Calculated properties

At the r²SCAN level, BaCdS2 (space group Pnma) shows a crystal density of 4.77 g/cm^3, a formation energy ΔEcp relative to the most competing phases of 17 meV atom⁻¹ and an atomization energy per atom of 3.87 eV/atom.
At the r²SCAN level, Ba3MgSn3 (space group Cmcm) shows a crystal density of 5.02 g/cm^3, a formation energy ΔEcp relative to the most competing phases of 113 meV atom⁻¹, an atomization energy per atom of 3.16 eV/atom and a density of states at the Fermi level of 0.46 per eV per atom.
According to r2SCAN+rVV10, Ag2CdSiSeS3 (space group Pc) has a crystal density of 4.85 g/cm^3, a formation energy ΔEcp relative to the most competing phases of 12 meV atom⁻¹ and an atomization energy per atom of 3.58 eV/atom.
According to r²SCAN, SrCu5P3 (space group Cmcm) has a crystal density of 6.10 g/cm^3, a formation energy ΔEcp relative to the most competing phases of -4 meV atom⁻¹, an atomization energy per atom of 3.91 eV/atom and a density of states at the Fermi level of 0.35 per eV per atom.
According to r²SCAN, ScAlN2 (space group Pna2_1) has a crystal density of 3.42 g/cm^3, a formation energy ΔEcp relative to the most competing phases of 177 meV atom⁻¹ and an atomization energy per atom of 6.03 eV/atom.
According to r²SCAN, Sc4CoZn3 (space group Im-3m) has a crystal density of 5.05 g/cm^3, a formation energy ΔEcp relative to the most competing phases of 28 meV atom⁻¹, an atomization energy per atom of 3.52 eV/atom and a density of states at the Fermi level of 0.70 per eV per atom.
According to r²SCAN, Y2Os3B5 (space group C2) has a crystal density of 9.74 g/cm^3, a formation energy ΔEcp relative to the most competing phases of 21 meV atom⁻¹, an atomization energy per atom of 6.93 eV/atom and a density of states at the Fermi level of 0.29 per eV per atom.
When Ir3Si (I4/mcm) is measured, the density is 18.52 g/cm³ (SeTl type). According to GGA-PBEsol, Ir3Si (space group I4/mcm) has a crystal density of 18.48 g/cm^3, a formation energy ΔEcp relative to the most competing phases of -2 meV atom⁻¹ and a density of states at the Fermi level of 0.58 per eV per atom.